When Ir on a lattice site in diamond (C) is calculated with r2SCAN, the nearest-neighbour Ir–C distance, charge state +1 is 1.82 angstrom, the Ir displacement from the ideal lattice site, charge state +1 is 0.01 angstrom, the nearest-neighbour Ir–C distance, charge state 0 is 1.82 angstrom, the Ir displacement from the ideal lattice site, charge state 0 is 0.09 angstrom, the nearest-neighbour Ir–C distance, charge state -1 is 1.82 angstrom and the Ir displacement from the ideal lattice site, charge state -1 is 0.25 angstrom.